First-principles data

bare Mo(110), surface Mo atom (bonded to 10 Mo, and to C of the adsorbate; level with the adsorbate-free surface's top heavy atom) beside intact adsorbed CO2, coverage 0.89 per nm² by r2SCAN ΔSCF on r2SCAN+rVV10 geometries (remark: at best metastable, as a reacted form is lower) => core-level Mo 3d5/2 binding energy (from the Fermi level, calibrated to one measured line) 227.61 eV, core-level Mo 3d5/2 binding-energy shift (relative to the substrate's own line) -0.28 eV, initial-state part of the Mo 3d5/2 shift (relative to the substrate's own line) -0.21 eV, final-state (screening) part of the Mo 3d5/2 shift (relative to the substrate's own line) -0.07 eV